Simulation summary

a shorted capacitor of monoclinic (P21/c) Hf0.5Zr0.5O2 (001) between W(110) electrodes, 8 cation planes thick, ordered alloy, clamped to the polar phase's lattice, twofold axis a along the polar phase's long axis, bcc W strained to fit the film, abrupt single-domain model, at the wider of its two interfaces by r²SCAN+rVV10 (remark: not checked against measurements; the film reconstructed here) => surface density of contacts between the film's Zr and the electrode's W 13.9 per nm², min. contact length (film Zr to electrode W) 2.99 Å, average Zr(film)–W(electrode) contact distance 3.48 Å